formula & symmetry & system & method & remark & result \\
\hline
FrLiMgTe2 & I-4m2 & (100) surface, 6.9 Å film & HSE06 hybrid DFT & doubtful: the cells may differ in a second way, such as a distortion that only some of them made, so their differences needn't come from the stated change & calculated VBM–CBM gap 2.0 eV \\
HfGe$_{2}$Si$_{3}$N$_{8}$ & C2/m & Sn incorporated on the Si sublattice (6-fold site), 1 out of 6 & r2SCAN meta-GGA & - & a-axis lattice constant 10.10 Å; unit-cell parameter b 5.841 Å; c 5.847 Å; average of the 6 shortest interatomic distances from the doping site 2.126 Å; volume change per atom 3.892 % \\
Sr$_{4}$Cu$_{2}$Al$_{3}$ & C2/m & - & r2SCAN meta-GGA & - & formation energy per atom -0.2 eV per atom \\
Cs$_{2}$MnF$_{5}$ & P4/mmm & - & PBEsol+U & not the ground state & largest single-site spin moment (m$_{max}$) 3.475 Bohr magnetons \\